| crystal | space group | case | method | remark | result | observed |
|---|---|---|---|---|---|---|
| cubic KCdF3 | - | constrained to the RbCdF3 lattice | GW (G0W0 from r²SCAN) | - | calculated smallest direct gap 8.121 eV; median energy of the optical transitions 17.39 eV | - |
| orthorhombic barium nickel oxide (BaNiO2) | Cmcm, no. 63 | +1.6% isotropic strain within the (100) plane | r²SCAN50 | - | calculated smallest direct gap 6.696 eV | - |
| tetragonal tin oxide (SnO2) | I4/m, no. 87 | - | GW (G0W0 from r²SCAN) | - | calculated smallest direct gap 4.007 eV | SnO2 (rutile, P42/mnm): band gap = 3.7 eV (0 K) |
| triclinic SnTeS4 | P-1, no. 2 | -1% isotropic strain within the (100) plane | HSE06+D3(BJ) | - | calculated smallest direct gap 1.454 eV | - |
| orthorhombic ordered Rb0.25K0.75I | Cmmm, no. 65 | constrained to the RbTl3I4 lattice | DFT (PBEsol) | - | calculated smallest direct gap 3.918 eV | - |
| monoclinic SnGe2SSe5 | Cm, no. 8 | +0.8% isotropic strain within the (001) plane | rev-vdW-DF2 | doubtful: the gap is so narrow that the bands may be crossed or inverted | calculated smallest direct gap 0.387 eV | - |
| C28H14I2N4 | P-1 | - | DFT-LDA | doubtful: the gap is so narrow that the bands may be crossed or inverted | calculated smallest direct gap 0.146 eV | - |
| trigonal cesium lutetium zinc fluoride (CsLuZnF6) | P312, no. 149 | constrained to the CsScZnF6 lattice | HSE06 hybrid DFT | - | calculated smallest direct gap 7.764 eV | - |
| antifluorite Mg2Ge | - | uniaxially strained by -1% along [001] | mTASK | - | calculated smallest direct gap 2.867 eV | unstrained Mg2Ge (Fm-3m): smallest direct gap = 1.64 eV |
| LiSr2CuO4 | P4/mmm | on the lattice of LiSr2AgO4 | GW (G0W0 from LDA) | - | calculated smallest direct gap 2.192 eV | - |
| orthorhombic barium copper selenide (BaCu4Se3) | Cmcm, no. 63 | +1.5% isotropic strain within the (100) plane | HSE06 hybrid DFT | - | calculated smallest direct gap 0.768 eV | - |
| monoclinic tin platinum sulfide (SnPt4S10) | C2/m, no. 12 | external pressure of 6 GPa | HSE06+D3(BJ) | - | calculated smallest direct gap 1.091 eV | - |